## gaseous Cu(acac)(OH2), name: (acetylacetonato)(aqua)copper
binary-encounter-Bethe (BEB) theory on Hartree-Fock orbitals with an ωB97M-V threshold results
remark: not checked against measurements; its ionization threshold is unsure
total cross section for ionization by electron impact at 8 eV: 0.0446 Å²
total cross section for ionization by electron impact at 10 eV: 0.478 Å²
total cross section for ionization by electron impact at 12 eV: 0.994 Å²